Si: the Si(001) surface with 3 Cl, 1 P and 1 Si added, structure 480666 | r2SCAN meta-GGA | energy from the start -0.26 eV